DFT results

At the r2SCAN+SOC level, holes in the valence band of MgAs4 (P41212, #92) (remark: The undoped crystal's own electrons and holes change the coefficient by 10 μV/K or more up to 10¹⁸ per cm³ at 900 K, and the second set's often at heavier doping and lower temperature too. Those values hang on the gap, and on giving electrons and holes the same relaxation time. r2SCAN usually makes a gap too narrow. HSE06 gives these bands a gap of 1.45 eV) shows a Seebeck coefficient S at T = 900 K and doping concentration 1e+18 cm⁻³ of 612 uV/K, a Seebeck coefficient S at T = 900 K and doping concentration 1e+19 cm⁻³ of 545 uV/K, a Seebeck coefficient S at T = 900 K and doping concentration 1e+20 cm⁻³ of 350 uV/K and a Seebeck coefficient S at T = 900 K and doping concentration 1e+21 cm⁻³ of 157 uV/K.